Computed values

Q: What does TM give for Ta6Ir5Ru3Al2 [No. 107]?
A: The D(E) averaged from about 0.4 eV below to about 0.4 eV above EF is 0.692 states/eV per atom.

Task: estimate the M06-SX result for Ta2TiSi3C6 [No. 156].
Answer: D(E) averaged from about 0.4 eV below to about 0.4 eV above EF 0.194 states/eV per atom

Task: estimate the r²SCAN result for Se substituting for Sb (next to 2 B) in In2BSb3 [I-4m2] (1 in 15) (remark: doubtful: a missing or small moment may come from starting with too little spin, or none).
Answer: D(E) averaged from about 0.4 eV below to about 0.4 eV above EF 0.143 states/eV per atom

Task: estimate the r²SCAN+SOC result for Hf at the Ti position in TiNb2Pt [No. 131] (substituted fraction x = 1/8).
Answer: D(E) averaged from about 0.4 eV below to about 0.4 eV above EF 0.795 states/eV per atom

Task: estimate the TM result for a neutral Pt vacancy (site 3 of 4) in ZrTi2Pt9 [No. 123] (simulation box of 24 atoms) (remark: doubtful: the average over energy may be far from the value at the Fermi level itself, and can even change the other way).
Answer: D(E) averaged from about 0.4 eV below to about 0.4 eV above EF 0.586 states/eV per atom

Task: estimate the BEEF-vdW result for Ta2Rh2GaAl [No. 38].
Answer: D(E) averaged from about 0.4 eV below to about 0.4 eV above EF 0.534 states/eV per atom

Q: What does DFT-LDA give for Fe3AuO [No. 63]?
A: The D(E) averaged from about 0.4 eV below to about 0.4 eV above EF is 0.735 states/eV per atom, the spin polarization P close to the Fermi level is -51.63 % and the largest single-site spin moment (m_max) is 2.906 μB.

Q: What does r²SCAN+D3(BJ) give for Zr2SeTe3 [No. 6]?
A: The D(E) averaged from about 0.4 eV below to about 0.4 eV above EF is 0.202 states/eV per atom, the G_Hill is 20.04 GPa, the E_Hill is 48.24 GPa and the Poisson's ratio from the Hill-averaged bulk and shear moduli is 0.203.

Task: estimate the HLE17 result for Zr2AuAg [No. 139].
Answer: D(E) averaged from about 0.4 eV below to about 0.4 eV above EF 1.031 states/eV per atom

Task: estimate the HSE result for RhPd7 [No. 225].
Answer: D(E) averaged from about 0.4 eV below to about 0.4 eV above EF 1.195 states/eV per atom

Task: estimate the r²SCAN result for a neutral Te vacancy in Ag3Te [Pm-3m] (32-atom cell).
Answer: D(E) averaged from about 0.4 eV below to about 0.4 eV above EF 0.238 states/eV per atom

Q: What does HSE give for neutral O at an interstitial site in Ca2Mg3Zn [No. 166] (simulation box of 24 atoms)?
A: The D(E) averaged from about 0.4 eV below to about 0.4 eV above EF is 0.469 states/eV per atom.